First-principles data

Within HSE06 on r2SCAN geometries, a Zn atom (bonded to 4 O; 3.79 Å from the defect) at an O vacancy holding one H (charge +1; as H on metal; the missing O was bonded to 1 In, 2 Ga and 1 Zn; nearest metals Ga at 2.0 Å, Ga at 2.0 Å, Zn at 2.1 Å, In at 2.4 Å and Zn at 3.7 Å) in low-density amorphous InGaZnO$_4$ (5.24 g/cm³) (remark: such values missed their lab check; a learned potential made the glass; the structure isn't a minimum in HSE06) is found to have a C_Q(⁶⁷Zn) of 27.6 MHz.

Within HSE06 on r2SCAN geometries, a Zn atom (bonded to 4 O; 2.81 Å from the defect) at an O vacancy (charge 0; the missing O was bonded to 4 Zn; nearest metals Zn at 1.5 Å, Zn at 1.7 Å, Zn at 2.0 Å, Zn at 2.1 Å and Zn at 2.8 Å) in amorphous Ga-Zn-O with Ga:Zn = 1:5 (remark: such values missed their lab check; a learned potential made the glass) is found to have a C_Q(⁶⁷Zn) of -17.1 MHz.

A Zn atom (bonded to 4 O at 1.96 to 2.05 Å) (the lower in coupling of 2 such) in amorphous In-Ga-Zn oxide (In:Ga:Zn = 1:1:4) (defect-free, quenched sample 4) was studied in HSE06 on r2SCAN geometries (remark: such values missed their lab check; a learned potential made the glass), where its C_Q(⁶⁷Zn) equals 18.0 MHz.

Within LAK on r2SCAN geometries, a Zn atom (bonded to 4 O; 3.46 Å from the defect) at an O vacancy holding one H (charge +1; as H on metal; the missing O was bonded to 2 In and 2 Zn; nearest metals Zn at 1.8 Å, In at 2.2 Å, In at 2.4 Å, Zn at 2.6 Å and Zn at 3.0 Å) in amorphous In-Zn-O with In:Zn = 1:3 (remark: such values missed their lab check; a learned potential made the glass) is found to have a C_Q(⁶⁷Zn) of 18.8 MHz.

A Zn atom (bonded to 4 O; 2.87 Å from the defect) at interstitial H (charge +1; as a hydroxyl; nearest metals Zn at 2.3 Å, Zn at 2.5 Å, In at 2.6 Å, Zn at 2.9 Å and In at 2.9 Å) in amorphous In-Zn-O with In:Zn = 1:1 was studied in r2SCAN meta-GGA (remark: such values missed their lab check; a learned potential made the glass), where its C_Q(⁶⁷Zn) equals -14.8 MHz and its quadrupolar asymmetry equals 0.85.

A Zn atom (bonded to 4 O; 3.27 Å from the defect) at interstitial H (charge -1; as H on metal; nearest metals Zn at 1.8 Å, In at 1.9 Å, Zn at 3.0 Å, Zn at 3.1 Å and In at 3.2 Å) in a-InGaZnO (In:Ga:Zn = 4:2:3) was studied in LAK on r2SCAN geometries (remark: such values missed their lab check; a learned potential made the glass; usually not the lowest form at this charge), where its C_Q(⁶⁷Zn) equals -14.8 MHz.

A Zn atom (bonded to 4 O at 1.90 to 2.09 Å) in amorphous Ga-Zn-O with Ga:Zn = 1:2 (pristine, quenched model 2) was studied in HSE06 on r2SCAN geometries (remark: such values missed their lab check; a learned potential made the glass), where its C_Q(⁶⁷Zn) equals 22.9 MHz.

A Zn atom (neighbours O at 1.85, 1.88 and 1.93 Å; nearest metal Zn at 2.81 Å; 2.71 Å from the defect) at interstitial H (charge +1; as a hydroxyl; nearest metals Ga at 2.4 Å, Zn at 2.6 Å, Zn at 2.7 Å, Zn at 2.8 Å and Ga at 3.2 Å) in amorphous In-Ga-Zn oxide (In:Ga:Zn = 1:3:6) was studied in HSE06 on r2SCAN geometries (remark: such values missed their lab check; a learned potential made the glass), where its C_Q(⁶⁷Zn) equals 55.6 MHz and its quadrupolar asymmetry equals 0.29.